Computed values

We ran r2SCAN on polar orthorhombic (Pca21) ZrO2 with Al on 3.12% of the cation sites and Cl on 1.56% of the anion sites (stress-free, one quasi-random Zr31AlO63Cl cell, single domain, axis 1 the long one and 3 along the polarization as counted from fluorite) (remark: not checked against measurements) and found that its C11 is 311 GPa, its C22 is 376 GPa, its C33 is 373 GPa, its C23 is 123 GPa, its C13 is 86 GPa and its C12 is 119 GPa. We ran LDA on Sr-substituted polar orthorhombic HfO2 with Sr on 3.12% of cation sites, having compensating vacancies on 1.56% and uncompensated vacancies on 1.56% of its O sites (cell and ions relaxed to zero stress, single Hf31SrO62 SQS cell, single-domain state, 1 along the long axis, 3 along P measured from the fluorite phase) (remark: not checked against measurements) and found that its C11 is 401 GPa, its C22 is 381 GPa, its C33 is 373 GPa, its C23 is 130 GPa, its C13 is 131 GPa and its C12 is 162 GPa.